Computed values

According to SevenNet-l3i5+D3(BJ) (machine-learned potential), rhombohedral In$_{3}$Al$_{2}$P$_{2}$As$_{3}$(11-20) in R3m (4.1 Å slab) has a specific surface energy of 0.70 J/m^2.

At the PET-OMat-S (machine-learned potential) level, tetragonal Ti$_{2}$ZrCN$_{2}$(110) in I4mm (4.4 Å slab) shows a specific surface energy of 1.33 J/m^2.

According to DFT (PBE), orthorhombic SnGeO$_{4}$(100) in Cmmm (12.9 Å slab) (remark: doubtful: it includes the strain energy of another functional's geometry) has a specific surface energy of 0.95 J/m^2.

According to EAM (force field), orthorhombic Fe$_{3}$Co$_{2}$(010) in Fmmm (7.9 Å slab) has a specific surface energy of 1.68 J/m^2.

At the r2SCAN meta-GGA level, the (100) surface of TiSi in Cmmm (5.4 Å film) shows a specific surface energy of 1.68 J/m^2.

At the DFT (PBE) level, h-TiAl$_{2}$(100) (7.9 Å slab) shows a specific surface energy of 1.74 J/m^2.

According to DFT (PBEsol), orthorhombic NbW(010) in Cmmm (9.0 Å slab) has a specific surface energy of 2.92 J/m^2.

At the DFT (PBEsol) level, rhombohedral PbCdS$_{2}$(11-20) in R-3m (8.0 Å slab) shows a specific surface energy of 0.43 J/m^2.